Task: estimate the r2SCAN+U+rVV10 result for Cr$_2$O$_5$ (space group Pmmn, #59) (at T = 600 K).
Answer: median free path ℓ of the phonons that carry heat 5.6 nm, median group velocity of heat-carrying phonons 3.0 km/s and median relaxation time of heat-carrying phonons 2.0 ps

Task: estimate the r2SCAN+rVV10 result for In$_2$GaF$_5$ (space group C2/c, #15) (remark: without LO-TO splitting).
Answer: highest phonon wavenumber at q = 0 (without LO–TO splitting) 560 1/cm

Task: estimate the HSE06 + spin-orbit coupling result for holes in ordered CdGe$_{0.5}$Si$_{0.5}$P$_2$ (space group I$\bar{4}$, #82).
Answer: peak τ-scaled power factor σS²/τ at 300 K 16 ×10¹⁰ W/(m K² s), peak τ-scaled power factor σS²/τ at 600 K 47 ×10¹⁰ W/(m K² s) and peak τ-scaled power factor σS²/τ at 900 K 71 ×10¹⁰ W/(m K² s)

Q: What does r2SCAN + spin-orbit coupling give for electrons in Cd$_3$SiO$_5$ (space group P4/nmm, #129)?
A: The peak τ-scaled power factor σS²/τ at 300 K is 2.2 ×10¹⁰ W/(m K² s), the peak τ-scaled power factor σS²/τ at 600 K is 6.0 ×10¹⁰ W/(m K² s) and the peak τ-scaled power factor σS²/τ at 900 K is 11 ×10¹⁰ W/(m K² s).

Q: What does DFT (r2SCAN) give for ordered MgGeAs$_{1.5}$P$_{0.5}$ (space group C2, #5)?
A: The Mg phonon band center is 244 1/cm, the Ge phonon band center is 189 1/cm, the As phonon band center is 166 1/cm and the P phonon band center is 281 1/cm.

Q: What does r2SCAN+rVV10 give for SnGeOF2 (space group C2/m)?
A: The Sn phonon band center is 121 1/cm, the Ge phonon band center is 189 1/cm, the O phonon band center is 421 1/cm and the F phonon band center is 224 1/cm.

Q: What does r2SCAN + spin-orbit coupling give for holes in BaMg$_2$(PO$_4$)$_2$ (space group R$\bar{3}$, #148)?
A: The thermoelectric power at 600 K and a carrier density of 1e+18 cm⁻³ is 808 uV/K, the thermoelectric power at 600 K and a carrier density of 1e+19 cm⁻³ is 610 uV/K, the thermoelectric power at 600 K and a carrier density of 1e+20 cm⁻³ is 412 uV/K and the thermoelectric power at 600 K and a carrier density of 1e+21 cm⁻³ is 219 uV/K.

Q: What does r2SCAN+U give for FeSbO$_4$ (space group Cmmm, #65) (at T = 600 K)?
A: The κ$_L$ along a in a single 100 nm grain is 8.2 W/(m K), the grain-interior phonon thermal conductivity parallel to b at 100 nm grain size is 6.0 W/(m K) and the intragrain lattice thermal conductivity along c for a grain size of 100 nm is 13 W/(m K).